Simulation summary

1. monoclinic Hf0.5Zr0.5O2 (P21/c) alloyed with Ge at 6.25% of the metal sites, clamped to the polar phase's (111) plane at 0% biaxial strain, in its own lowest orientation, one quasi-random Hf15Zr15Ge2O64 cell: DFT-PBEsol (remark: not checked against measurements; the monoclinic phase is strongly distorted) ΔE relative to the polar Pca2_1 film 10.6 meV per formula unit
2. gas-phase reaction MnCp(CO)2(SMe2) → MnCp(CO)2 + Me2S: ωB97M-V//PBE0-D3(BJ) (remark: this method missed its lab check; unsure, as CCSD(T) disagrees; a ground state's spin is unsure) reaction enthalpy for bond cleavage at 298 K 122.7 kJ/mol, reaction Gibbs free energy at 298 K and 1 bar 63 kJ/mol, reaction Gibbs free energy at 500 K and 1 bar 22 kJ/mol, reaction Gibbs free energy at 700 K and 1 bar -19 kJ/mol
3. amorphous phase of InGaZnO4 (3 K/ps quench), O atom (bonded to 3 Ga; 2.68 Å from the defect) at an O vacancy holding one H (charge +1; as H on metal; the missing O was bonded to 3 Ga; nearest metals Ga at 1.6 Å, Ga at 2.1 Å, Ga at 2.7 Å, Ga at 2.8 Å and In at 3.3 Å): HSE06 on r2SCAN geometries (remark: such values missed their lab check; a learned potential made the glass; includes a lasting rearrangement of the glass) oxygen-17 quadrupolar coupling C_Q 5.12 MHz
4. the gas-phase reaction Si(NHMe)(OMe)3 → SiH(OMe)3 + HN=CH2: CCSD(T)//PBE0-D3(BJ) (remark: not checked against measurements) heat of reaction at 298 K (ΔH, negative if exothermic) 176.2 kJ/mol
5. α-cristobalite SiO2(101) with 4.9 single silanols per nm², band of the O-H stretch of OH bonded to Si (2 modes per cell) at the reacting site before the step O-H* + RuCp2 → O-Ru(C5H5)* + CpH, 1.6 nm² cell: rev-vdW-DF2 (remark: such values missed their lab check in r2SCAN+rVV10) intensity-weighted band center in the harmonic approximation 3622 cm^-1
6. La/Mo co-doped tetragonal HfO2 (P42/nmc) with 6.25% La and 3.12% Mo on the cation sites, stress-free, one quasi-random Hf29La2MoO64 cell: HSE06 on r2SCAN+rVV10 geometries (remark: the same calculation in r2SCAN+rVV10 missed its lab check; the tetragonal cell is distorted, and is tetragonal only on average) energy referenced to the polar Pca21 structure 23.2 meV per formula unit
7. a-In–Ga–Zn–O with cation ratio In:Ga:Zn = 4:2:3, O vacancy (charge +1; the missing O was bonded to 4 In; nearest metals In at 2.2 Å, In at 2.3 Å, In at 2.4 Å, In at 2.5 Å and In at 3.2 Å): DFT-HSE06 (remark: not checked against measurements; a learned potential made the glass; it may ionize in a larger cell) energy with respect to the mean of the two adjacent charge states (positive means this state is never stable) 1.15 eV
8. β-Ga2O3 (C2/m) with Al on 8.33% of the Ga sites (3.2×10²¹ cm⁻³), periodic array of neutral dopants, site beside 6 O, at the undoped r2SCAN lattice, site symmetry m, no spin-orbit coupling: HSE06 on r2SCAN geometries (remark: not checked against measurements; another form is close in energy, and other methods may prefer it) doping-induced valence band edge shift (aligned at the host cores) 0.044 eV, remaining spectral weight at the top of the valence band 98 %, fraction of the valence band edge state on aluminum 0.1 %, change in CBM energy due to doping, with the host atom cores as reference 0.093 eV, fraction of spectral weight preserved at the conduction band edge 99 %, fraction of the conduction band edge state on aluminum 2.1 %
9. gas-phase atomization of NCl to N + Cl: r2SCAN-D4//ωB97X-D3(BJ) (remark: not checked against measurements) BDE at 0 K 3.02 eV
10. amorphous InZnO_x (In/Zn = 2/1), O atom (bonded to 2 In and 2 Zn; 3.94 Å from the defect) at interstitial H (charge +1; as a hydroxyl; nearest metals Zn at 2.4 Å, Zn at 2.5 Å, In at 2.6 Å, In at 2.7 Å and In at 2.9 Å): HSE06 on r2SCAN geometries (remark: such values missed their lab check; a learned potential made the glass) oxygen-17 quadrupolar coupling C_Q -0.66 MHz
11. the reaction CHCHO* → CCHO* + H* on Mo(321): harmonic transition-state theory on r2SCAN+rVV10//rev-vdW-DF2 (remark: the same calculation in rev-vdW-DF2 missed its lab check on barriers) log₁₀ of the forward rate constant k_f (s⁻¹) at 200 °C 10.5, log₁₀ of the forward rate constant k_f (s⁻¹) at 300 °C 11.0, log₁₀ of the forward rate constant k_f (s⁻¹) at 400 °C 11.3, log10(k_rev/s⁻¹) at 300 °C, per site at unit coverages 3.3
12. clean Si0.25Ge0.75(001)-2×1, band of the Si-H stretch of SiH bonded to two Ge and Si (one mode per cell) at the reacting site after the step SiH2Cl2(g) → SiHCl2* + H* (at the two atoms of one dimer (bare Si and bare Si)), 2.5 nm² cell: r2SCAN+rVV10 (remark: the product may have lower forms) harmonic frequency 2158 cm^-1, fundamental frequency in the Morse oscillator model 2078 cm^-1, ν̃_harm with H replaced by ²H 1553 cm^-1